Crystal & Space group & Case & Functional & Remark & Vacuum work function [eV] \\
\hline
(010)-oriented BiRhSr surface & P21/m & 11.3 Å thick film & HSE06 & - & 3.34 \\
(11-20)-oriented GaZnMg surface & P-6m2 & 13.0 Å thick film & HSE06 & - & 4.24 \\
(001)-oriented Pd4Mn surface & I4/m & 3.9 Å thick film & HSE06 & not the ground state & 4.66 \\
(010)-oriented BiIn surface & Pmmn & 14.1 Å thick film & LDA & - & 4.08 \\
(100)-oriented CrNbTe5 surface & P21/m & 8.8 Å thick film & HSE06 & - & 4.98 \\
(110)-oriented Al3Ag surface & P4/nmm & 6.1 Å thick film & r2SCAN & - & 4.49 \\
CoTeS & P3m1 & atomically thin sheet, 4-layer-thick film & r2SCAN & doubtful & 4.65 \\
(010)-oriented AlCu3Ti2 surface & Cmmm & 12.7 Å thick film & r2SCAN & - & 3.92 \\